DFT results

PBEsol predicts that Cu3Lu3SeS5 [#157] has a harmonic average of the effective mass of holes over crystal directions of 0.384 mₑ.
LDA predicts that ordered Sn0.5Ge0.5Se0.5Te0.5 [#160] has an E_f of -0.21 eV atom⁻¹.
HSE06 predicts that W2Ba4SO7 [#12] (remark: doubtful: a missing or small moment may come from starting with too little spin, or none) has a calculated bandgap energy of 0.00 eV.
PBE0@PBE predicts that AlB5N6 [P3m1] (at 6 GPa) has a calculated Eg^dir of 6.774 eV.
r2SCAN gives Sn3Bi2Sb6 [#160] (pressurized to 2 GPa) a length of lattice vector a of 4.363 Å, a cell length c of 59.36 Å, a density ρ of 7.660 g/cm3, an avg. NN distance rNN of 2.996 Å, a shortest bond length from Bi to its first coordination sphere of 3.018 Å and a first-shell Bi bond distance (max.) of 3.318 Å.
LDA gives MnO [#186] a total magnetic moment per atom of 2.47 μB/atom.
r2SCAN gives Zr2CoPtCu2Sn2 [P-4m2] an electronic DOS in a window of about ±0.2 eV centered on the Fermi energy of 0.278 states/eV per atom, a shear modulus (VRH average) of 40.60 GPa, an E_VRH of 112.1 GPa, a c11 of 228.2 GPa, a c12 of 96.17 GPa and a c13 of 143.4 GPa.
PET-OMat-S (machine-learned potential) gives ordered FeAl1.5Ga0.5 [#5] a shear modulus (VRH average) of 60.14 GPa, an E_VRH of 154.4 GPa, a Poisson's ratio (Voigt–Reuss–Hill average) of 0.284, a longitudinal sound velocity vl (polycrystalline) of 5.964 km s⁻¹, a polycrystalline shear wave velocity of 3.276 km s⁻¹ and a θD^el of 462.9 K.